r²SCAN ΔSCF on r²SCAN+rVV10 geometries gives an F atom (bonded to Ta, and to Al of the surface; one of 3 alike) of intact adsorbed TaF5 on bare α-Al2O3(0001) (coverage 0.73 per nm²) (remark: its lab check passed, but had no case like this) a core-level F 1s binding energy (from the vacuum level of the adsorbate-free surface, calibrated to one measured line) of 691.38 eV. DFT (PBEsol) predicts that N diffusion along the Σ9 (221)[1-10] STGB in fcc Rh (remark: the same calculation in r2SCAN missed its lab check) has an energy of the substitutional N above the most stable state of N there of 1.25 eV and an energy of the interstitial N above the most stable state of N there of 0.00 eV. LAK on r²SCAN+rVV10 geometries gives HfS2 (P-3m1) with Ta replacing 11.1% of the Hf atoms, i.e. 1.7×10²¹ Ta atoms per cm³ (ordered uncharged dopants in a bulk layered crystal, r2SCAN+rVV10-optimized lattice of the undoped material, spin-orbit effects ignored) (remark: the same calculation in HSE06 missed its lab check) a theoretical change in the band gap on doping (between the host-like band edges) of -0.199 eV. RPBE gives Al1 C1 Ti2 (P6_3/mmc, No. 194) (MAX structure, stretched along [0001] with every other stress component held at zero) (remark: not checked against measurements) an engineering tensile strain at the peak stress of 22.5 %. r²SCAN + one-dimensional multiphonon theory with HSE06 coupling predicts that a pair made of a vacancy on the arsenic sublattice and silicon substituting for arsenic in gallium arsenide (total spin moment of 0 μB in the 0 charge state and 1 μB in the -1 charge state) (remark: one charge is never the lowest (negative U); such values missed their lab check badly, and real capture can be far faster) has a direct multiphonon capture cross-section at 300 K (electron capture at charge 0) of 1.3e-16 cm². B3LYP-D4/C-PCM predicts that the second transition state in the aqueous cleavage of the Si-H bond of SiH(GeH3)(OH)-H (a cluster model of SiGe) by HF2⁻ (3 further explicit waters, etchant at 1 mol/L, associative path; at this point: Si-H breaks and H transfer) has a Si-H distance (bond to the leaving group) of 1.822 Å and a magnitude of the imaginary frequency of 380 cm-1. r2SCAN meta-GGA gives an O atom (bonded to 1 In and 2 Ga at 1.83 to 2.24 Å) in a-In–Ga–Zn–O with cation ratio In:Ga:Zn = 1:4:1 (defect-free quenched configuration #5) (remark: such values missed their lab check; a learned potential made the glass) a quadrupole coupling C_Q of ¹⁷O of 5.72 MHz and a field-gradient asymmetry η of 0.45. transition-state theory with Eckart tunneling on ωB97M-V//ωB97X-D3(BJ) predicts that the gas-phase formation of Mo(CH2CHCH2)3(NH2NH) and CH3CHCH2 from Mo(CH2CHCH2)4 and N2H4 by protonolysis (remark: this method missed its lab check on rates) has a log10 of the reaction probability per collision (100 °C, high-pressure limit) of -18.8, a log10 of the reaction probability per collision (200 °C, high-pressure limit) of -16.0, a log10 of the reaction probability per collision (300 °C, high-pressure limit) of -14.1 and a log10 of the reaction probability per collision (400 °C, high-pressure limit) of -12.7. r²SCAN+rVV10 gives the reaction Si-H* + AlCl3 → Si-Cl* + AlHCl2 (ligand's swap with surface hydrogen) on H-terminated Si(100)-(2×1) with one H per dimer atom (computational cell spanning 1.18 nm^2) a length of the new Si-Cl bond in the product of 2.08 Å. HSE06-D3(BJ)//r²SCAN+rVV10 with a CCSD(T) cluster correction predicts that the reaction SiH3(g) + H* → SiH4(g) (abstraction by a radical) at a surface C atom on H-terminated diamond(111) (0.88 nm² simulation cell) (remark: not checked against measurements) has an adsorption energy before reaction (negative if bound) of -0.20 eV, a reaction energy (from the separated reactants to the separated products) of 0.50 eV, a reaction energy (from the separated reactants to the adsorbed products, before desorption) of 0.34 eV and a desorption energy of the gaseous product of 0.16 eV. r²SCAN on HSE06 geometries predicts that a pair made of lutetium substituting for hafnium and lutetium substituting for hafnium in m-hafnium oxide (charge -1, spin 1/2, about C1 symmetry, nucleus: Hf with 7 O at 2.05 to 2.21 Å, 2.1 Å from the atom with the most spin) (remark: this charge is never the stable one; the isotropic part lacks core polarization) has an isotropic ¹⁷⁷Hf hyperfine coupling a of -20.1 MHz and an axial ¹⁷⁷Hf hyperfine coupling b (A∥ = a + 2b) of -0.66 MHz. LAK ΔSCF on r²SCAN geometries predicts that a Mo atom (bonded to 1 C at 1.96 Å, 1 O at 2.22 Å and 6 Mo at 2.58 to 3.31 Å; bonded to the added C; in the electrode's outer plane) at interstitial C (0.3 Å outside the electrode's outer plane) in a stack of a-SiO2 between two Mo(110) contacts (1.8 extra O/nm²) (remark: atoms' shifts narrowly missed their lab check; one small model of the interface; the stack has a lower, rebuilt form) has a core-level Mo 3d5/2 binding energy (from the Fermi level, calibrated to one measured line) of 228.14 eV and a core-level Mo 3d binding-energy shift (relative to the mean line inside the electrode without the defect) of 0.02 eV. optB86b-vdW predicts that a bilayer of GaSe-type Ga2SSe (Se-Ga-Ga-S from the bottom) on PtSe2 in AbC AccA stacking (stacking listed bottom to top, anions in uppercase, layers strained to a common in-plane lattice constant) (remark: not checked against measurements) has an electrostatic potential step (vacuum above minus below) of -24.1 mV, an interlayer shear mode of rigid layers of 15.2 cm-1 and an interlayer breathing mode of rigid layers of 25.5 cm-1. LAK on r²SCAN geometries predicts that an O atom (bonded to 2 In, 1 Ga and 1 Zn; 3.55 Å from the defect) at interstitial H (charge -1; as a hydroxyl; nearest metals In at 2.5 Å, In at 2.6 Å, In at 2.7 Å, In at 2.7 Å and In at 3.0 Å) in a-In–Ga–Zn–O with cation ratio In:Ga:Zn = 10:1:1 (remark: such values missed their lab check; a learned potential made the glass; it may ionize in a larger cell; metals trap two of the electrons, and in HSE06 such forms are almost never as stable as charge +1; includes a lasting rearrangement of the glass) has a quadrupole coupling C_Q of ¹⁷O of 2.05 MHz. RPBE//rev-vdW-DF2 gives SiH3SiH2 adsorbed on the Si-terminated NiSi2(111) surface pre-covered by 8.7 Cl nm⁻² (periodic surface cell of 1.15 square nanometres) (remark: the same calculation in rev-vdW-DF2 missed its lab check on clean surfaces; the surface itself rearranges; the layer rearranges into a higher form than its reference, and a lower one may exist) a formation energy (against SiH4(g) and H2(g)) of 1.99 eV and a change in adsorption energy from the clean surface (positive if weaker) of 2.13 eV. HSE06 (partly with r²SCAN force constants) + T-matrix and Boltzmann transport predicts that Si on In's site in ZnInGaO4 (R3m) (ordered model, charge +1, no free-carrier scattering, 1e20 defects/cm³, 300 K, relaxation-time approximation) (remark: the same calculation in r2SCAN missed its lab check on dopants that give free carriers; the defect's scattering is probably a little low; the real, disordered material conducts heat much less well) has a phonon mean free path (below which 50% of the heat is carried) of 180 nm. r²SCAN+rVV10//rev-vdW-DF2 predicts that atomic I adsorbed on Si-terminated tetragonal MoSi2(112) precovered with 3.6 (Cp) per nm² (periodic surface cell of 1.65 square nanometres) (remark: the same calculation in rev-vdW-DF2 missed its lab check on clean surfaces; the search may have missed a lower arrangement of the layer) has an adsorption energy (negative if bound) of -2.16 eV. RPBE//rev-vdW-DF2 predicts that the reaction SiIOH* → SiOH* + I* on Si-terminated Mo5Si3(110) has an activation barrier from the adsorbed reactant of 0.38 eV. r²SCAN+rVV10 on rescaled rev-vdW-DF2 geometries gives the Pt(111) slab with a single Rh-for-Pt substitution at 2.3 Å depth (remark: the same calculation in rev-vdW-DF2 missed its lab check on pure metals) a substitution energy (Rh taken from solid Rh, Pt returned to solid Pt) of -0.06 eV and a segregation energy (from the like site 4.6 Å deep, negative if this site is favored) of 0.00 eV. DD-r²SCAN predicts that Ti on Ga's site next to a vacancy of O in beta-Ga2O3 (C2/m) (on the Ga site with 6 O neighbours at a mean 2.00 Å and the O site with 3 Ga neighbours at a mean 1.87 Å, net spin 0 μB at charge +1 and 1 μB at charge 0) (remark: the pair isn't bound at some charges) has a transition level above valence band (+1/0) of 3.79 eV and a transition level below conduction band (+1/0) of 1.75 eV. PBEsol on r²SCAN geometries gives yttrium diffusion via vacancies in nickel monoaluminide (Pm-3m, No. 221) (begun from Y on an Ni site and an Ni vacancy, lowest pair configuration with Y relocated to an Al site) (remark: not checked against measurements; may not be converged with the cell's size; the host rearranges differently round the pair and the lone vacancy) a solute-vacancy binding energy (positive if they attract) of 0.49 eV. PBEsol on rescaled r²SCAN geometries predicts that Cl bound to the Zr vacancy in zirconium disilicide (Cmcm, No. 63) (Cl in a Zr vacancy surrounded by 3 Zr and 7 Si, Si host atoms displaced from ideal sites, vacancy creation included, Cl supplied from Cl2 gas, removed Zr to pure Zr) (remark: not checked against measurements) has a solution energy (without zero-point energy) of 5.26 eV and a solution energy (with zero-point energy from r2SCAN) of 5.28 eV. LAK on r²SCAN geometries gives InAlP2 (P-4m2) with Mg on 12.5% of the In sites (1.4×10²¹ cm⁻³) (ordered alloy, periodic array of neutral dopants, at the undoped r2SCAN lattice, no spin-orbit coupling) (remark: the same calculation in HSE06 missed its lab check) a theoretical change in the band gap (undoped host with as many holes in jellium) of 0.048 eV, an optical effective mass (undoped host with as many holes in jellium) of 0.740 m_e and a unscreened plasma energy (undoped host with as many holes in jellium) of 1.59 eV. r²SCAN+rVV10 gives Br-covered Pd(111) at a coverage of 15.3 Br atoms/nm², starting from the clean surface (in-plane supercell area: 0.79 nm2) (remark: a rebuilt layer, which a real surface needn't reach; its electronic state is in doubt; r2SCAN+rVV10's magnetism here may be an artefact; this method missed its lab check on level shifts) a work function of 5.59 eV and a change in work function from the unmodified surface of 0.33 eV.